We ran GGA-PBEsol on Ba substituting for Y in Y2NP (R-3m) (1 in 14) and found that its substitution energy is 3.42 eV.
We ran r2SCAN+rVV10 on Te replacing Br in hexagonal RbSn2AsBr2 (P-6m2) (site fraction 1/8) (remark: doubtful) and found that its substitution energy is 1.45 eV.
We ran PET-OMat-S (machine-learned potential) on La substituting for Ba in Ba3Ac (P63/mmc) (1 in 18) and found that its substitution energy is 0.26 eV.
When vanadium replacing Ti in tetragonal Ti2ZrCN2 (I4/mmm) (site fraction 1/10) is calculated with GGA-PBEsol, the substitution energy is 1.61 eV.
We ran GGA-PBE on Ga replacing Si (site 7 of 7) in rhombohedral ordered Ge0.125Si0.875 (R3m) (site fraction 1/28) and found that its substitution energy is 0.62 eV.
We ran PET-OMAD-S (machine-learned potential) on W replacing Ti in tetragonal Hf2TiCN2 (I4mm) (site fraction 1/5) and found that its substitution energy is 3.30 eV.
We ran r²SCAN on Mg replacing In in trigonal Ga2InN3 (P3m1) (site fraction 1/4) (remark: doubtful: it includes the strain energy of another functional's geometry) and found that its substitution energy is -0.56 eV.
We ran SCAN on Hg substituting for Sc in Ge2Sc2Te5 (P-3m1) (1 in 8) (remark: doubtful: it includes the strain energy of another functional's geometry) and found that its substitution energy is 3.14 eV.
When B replacing C (site 3 of 5) in trigonal ordered Sn0.2Si0.8C (P3m1) (site fraction 1/20) is calculated with DFT-LDA, the substitution energy is 1.71 eV.
When Cu replacing Mg (site 3 of 3) in monoclinic ordered Mg0.5Zn0.5O (Pm) (site fraction 1/6) is calculated with GGA-PBEsol, the substitution energy is 5.00 eV.
When Mo substituting for W in tetragonal WSi2 (I4/mmm) (under -2.4% of biaxial strain in the (001) plane, 1 in 9) is calculated with RPBE (remark: doubtful: it includes the strain energy of another functional's geometry), the substitution energy is -0.50 eV.
When P substituting for O in Si2N2O (Cmc21) (1 in 6) is calculated with GGA-PBEsol, the substitution energy is 6.60 eV.